DFT results

At the GGA-PBEsol level, antisite disorder in NiSi [Pnma] (long-range order parameter 0.75, where 1 is ordered and 0 random) (remark: the lattice partly rebuilt itself on relaxing; a cell changed shape, which a film might not allow; not fully relaxed) shows a N(EF) of 0.35 states/(eV atom) and an excess energy per atom over the defect-free crystal of 0.161 eV per atom.

At the r²SCAN level, a free-standing 3.08 nm thick (100) film of Ir [Fm-3m] (16 atomic layers) shows a N(EF) of 0.892 states/(eV atom).